According to transition-state theory on rev-vdW-DF2//r2SCAN+rVV10, Mo(C6H6)2 adsorbed on TiN(111) with a full monolayer of O at the next-layer N lattice sites and 1/3 ML H bonded to O (surface cell area 0.93 nm², p = 10 Pa) (remark: not checked against measurements; a structure isn't fully relaxed) has a log10 of the equilibrium fractional coverage by the intact molecule at 250 °C, ignoring reactions of -5.1.